First-principles data

reduced-density amorphous InGaZnO4 (ρ = 5.53 g cm⁻³), O atom (bonded to 2 In and 2 Zn at 2.04 to 2.10 Å), pristine, quenched model 3 by HSE06 on r2SCAN geometries (remark: such values missed their lab check; a learned potential made the glass) => ¹⁷O quadrupole coupling constant (C_Q) 4.70 MHz